Simulation summary

GW (G0W0 from PBE) predicts that LiAlO$_{2}$ [P3m1] has a calculated band gap of 4.17 eV.
GGA-PBE gives FeCr$_{2}$S$_{2}$Se$_{2}$ [C2/m] (+1.6% (001) biaxial strain) a calculated band gap of 0.00 eV.
MS2 gives ordered ZnS$_{0.5}$Se$_{0.5}$ [P3m1] a calculated band gap of 1.76 eV.
PBE0 predicts that ordered Zr$_{0.25}$Ti$_{0.75}$O$_{2}$ [Cmmm] has a calculated band gap of 4.33 eV.